Simulation summary

Calculations on ZrGa6 (space group Fm-3m) with hybrid DFT (HSE06) yield a V/N of 18.6 Å3/atom.